DFT results

According to learned potential, on a structure that it relaxed and DFT didn't, the (010) face of orthorhombic Pd4Se in Cmcm has an adsorption energy of O by a learned potential, which relaxed the structure of 2.55 eV, an adsorption energy of OOH by a learned potential, which relaxed the structure of 5.15 eV and an adsorption energy of O less that of OOH by a learned potential, which relaxed the structure of -2.59 eV.